[r2SCAN+SOC] Ti3Zn2Ga in P4/mmm, under biaxial strain of +1.5% in the (001) plane, other dimensions fixed: density of states within about 0.2 eV of the Fermi level = 0.927 states/eV per atom, energy relative to the unstrained cell = 5.452 meV/atom, mean in-plane stress, positive in tension = 3.582 GPa
[PBEsol+D3(BJ)+SOC] Ga4NAs3 in Pmm2, keeping the Ga4NP3 lattice: density of states within about 0.2 eV of the Fermi level = 0.035 states/eV per atom
[HSE06 hybrid DFT] Mg4IrPtAl2 in P-6m2: density of states within about 0.2 eV of the Fermi level = 0.359 states/eV per atom
[r2SCAN meta-GGA] HfZr2B6 in P6/mmm: density of states within about 0.2 eV of the Fermi level = 0.095 states/eV per atom
[GFN1-xTB (tight binding)] TiPt2S2Se4 in P3m1, at 2 GPa (remark: doubtful: it relaxed to a cell whose proportions differ from the given one's by over 8%): density of states within about 0.2 eV of the Fermi level = 1.104 states/eV per atom
[HSEsol] ScAu4Sn in P6/mmm, keeping the YAu4Sn lattice (remark: doubtful: the k-mesh, or the interpolation on it, may be too coarse): density of states within about 0.2 eV of the Fermi level = 0.350 states/eV per atom
[BEEF-vdW] TaFeCoSi in F-43m: density of states within about 0.2 eV of the Fermi level = 0.243 states/eV per atom, mean Fermi velocity = 2.608 10⁵ m/s, spin polarisation near the Fermi level = 96.89 %, shear modulus (Hill average) = 82.38 GPa, Young's modulus (Hill average) = 220.8 GPa, elastic constant C11 = 306.6 GPa
[DFT-LDA] TaAu3 in Pmmn: density of states within about 0.2 eV of the Fermi level = 0.342 states/eV per atom
[SG4] Cu2ZrAs2 in P-3m1: density of states within about 0.2 eV of the Fermi level = 0.169 states/eV per atom
[HSE06 hybrid DFT] ZrMg2Ga in I4/mmm: density of states within about 0.2 eV of the Fermi level = 0.675 states/eV per atom, mean Fermi velocity = 4.525 10⁵ m/s, elastic constant C11 = 94.83 GPa, elastic constant C12 = 97.37 GPa, elastic constant C13 = 32.48 GPa, elastic constant C33 = 104.7 GPa
[r2SCAN meta-GGA] MnCo in Pm-3m, +3.6% biaxial strain in the (110) plane, other dimensions held: density of states within about 0.2 eV of the Fermi level = 0.842 states/eV per atom, mean Fermi velocity = 3.337 10⁵ m/s, spin polarisation near the Fermi level = 74.59 %, largest spin moment on one atom = 3.214 μB, energy relative to the unstrained cell = 40.19 meV/atom, mean in-plane stress, positive in tension = 14.09 GPa
[HISS] Hf5Mg in P4/mmm: density of states within about 0.2 eV of the Fermi level = 0.769 states/eV per atom